DFT results

orthorhombic ordered ZnGa$_{2.25}$Al$_{2.75}$ [Cmmm, no. 65]
functional: DFT (r2SCAN)
absorption of a small sphere in water (400 to 700 nm): 2.9 μm²/μm³
absorption of a small sphere in water (700 to 1350 nm): 0.84 μm²/μm³

Sc12Cu6In [Im-3]
functional: DFT (r2SCAN)
absorption of a small sphere in water (400 to 700 nm): 25 μm²/μm³
absorption of a small sphere in water (700 to 1350 nm): 4.8 μm²/μm³